the reaction 13/3 [Al(CH3)2Cl]2(g) + TiI4(g) → Al3Ti(s) + 13/3 Al(CH3)Cl2(g) + 4/3 AlI3(g) + 13 CH3(g) by RPBE//rev-vdW-DF2 (remark: this method missed its lab check, putting depositions too far uphill) => reaction energy (electronic) 25.79 eV, ΔG$_{rxn}$ (200 °C, each gas at 1 bar) 14.97 eV, ΔG$_{rxn}$ (300 °C, each gas at 1 bar) 13.02 eV, ΔG$_{rxn}$ (400 °C, each gas at 1 bar) 11.10 eV
h-BN, nitrogen vacancy (V$_\text{N}$), at the measured lattice, charge 0, spin 1/2, about Cs symmetry, nucleus: N with 3 B at 1.44 to 1.46 Å, 1.44 Å from the atom with the most spin, mean of 2 alike by DFT-HSE06 => site-projected net spin of p character (PAW sphere) 0.001 electrons
gas-phase reaction BaEt2 → BaHEt + C2H4 by PBE0-D3(BJ) (remark: not checked against measurements; the saddle lies below the separated products) => one-step enthalpic barrier at 298 K 82.5 kJ/mol, activation entropy ΔS‡ at T = 298 K and p = 1 bar for a single step 0 J/(mol K)
HfO$_{2}$:Y,Nb (6.25 and 6.25 cat%, respectively) in the monoclinic P21/c phase, lattice-matched to the polar phase's (001) plane under +2% biaxial strain, own minimum-energy orientation, cation disorder from a single Hf$_{28}$Y$_{2}$Nb$_{2}$O$_{64}$ SQS by HSE06 on r2SCAN+rVV10 geometries (remark: not checked against measurements) => calculated band gap E$_{g}$ (counting any defect levels) 4.5 eV